First-principles data

At the r2SCAN meta-GGA level, LiCoGe [P4/nmm, No. 129] shows an enthalpy of formation of -0.23 eV atom⁻¹.
According to r²SCAN+rVV10, ZnSnO [Cm] has an enthalpy of formation of -0.99 eV atom⁻¹.
According to r2SCAN meta-GGA, the (111) surface of LiFe2Ga4 [P4/mmm] has a vacuum work function of 4.08 eV.
According to r2SCAN meta-GGA, La2AlWN5 [P2_1/m, No. 11] has a cell volume per atom of 16.2 Å^3/atom.
At the r²SCAN+rVV10 level, TiV2S7 [Pmmn] shows a mass density of 3.39 g cm⁻³, a formation energy with respect to competing phases of 36 meV/atom, an E_coh of 4.70 eV atom⁻¹ and an electronic density of states at the Fermi level N(E_F) of 0.26 per eV per atom.
According to r2SCAN meta-GGA, Ac2SiO5 [P2_1/c, No. 14] has a K_0 of 95 GPa.
According to r²SCAN+rVV10, InRuO3 [Pnma, No. 62] has an enthalpy of formation of -1.36 eV atom⁻¹.
At the GW (G₀W₀@r²SCAN) level, Tm3Y13O24 [P1, No. 1] (remark: 4f levels left out) shows a calculated bandgap of 6.20 eV.
According to r2SCAN meta-GGA, LuCo3Cr4O12 [Im-3, No. 204] has a mass density of 6.53 g cm⁻³, a formation energy with respect to competing phases of 91 meV/atom and an E_coh of 5.45 eV atom⁻¹.
According to r²SCAN+U+rVV10, FeReF7 [Fmmm, No. 69] has a maximum local magnetic moment of 4.01 μB, a volume magnetization μ_0M of 0.00 T and a FM stabilisation energy against the most favourable competing order of -73 meV per magnetic atom.
At the r2SCAN meta-GGA level, Ag2Ir2O5 [R-3m] shows a net spin moment of 0.19 μB per atom.
According to PBEsol+DMFT at 600 K with a fixed double counting, paramagnetic, CaMn4C3 [P4/mmm, No. 123] (double counting: fixed, bands: pbesol, kelvin: 600) has a paramagnetic DMFT band gap of 0.0 eV, a m*/m_band (DMFT) of 1.57, a coefficient of the T-linear electronic heat capacity per formula unit in DMFT of 20.7 mJ/(mol K²), a largest long-lived local moment along one axis in paramagnetic DMFT of 0.46 μB and a largest equal-time local moment ⟨m_z²⟩^(1/2) from dynamical mean-field theory (DMFT) of 1.97 μB.
At the DD-RSH-CAM with spin-orbit coupling level, BiOF [P4_122, No. 91] shows a calculated lowest direct band-to-band transition energy minus band gap in DD-RSH-CAM of 0.00 eV.
According to r²SCAN+U, Co4Fe8V3O18(PO4)3 [C2, No. 5] has a max. AM spin splitting of 0.35 eV, a mean altermagnetic spin-splitting energy ⟨ΔE⟩ of 0.132 eV and a stabilization energy of the best altermagnetic state over the best non-altermagnetic state of 8.9 meV per magnetic atom.
At the r2SCAN meta-GGA level, Ir2MoO6 (103) [P4_2/mnm, No. 136] shows a vacuum work function of 5.04 eV.
At the r2SCAN meta-GGA level, Ti6Ni5Ga [P-1] shows a cell volume per atom of 13.8 Å^3/atom.